ScSr2VO6 (No. 123) | PET-OMat-S (machine-learned potential) | C44: 72.73 GPa